First-principles data

| crystal | symmetry | theory | result |
|---|---|---|---|
| SrCu₇O₁₂(110) surface | Im3̄, No. 204 | r2SCAN | DFT-r2SCAN H₂O adsorption energy -0.97 eV; DFT-r2SCAN NH₃ adsorption energy -1.13 eV; adsorption energy of H₂O relative to that of NH₃ at the r²SCAN level 0.166 eV |
| AlGePo(0001) surface | R3̄m, No. 166 | r2SCAN+D4 | ionization potential 4.67 eV |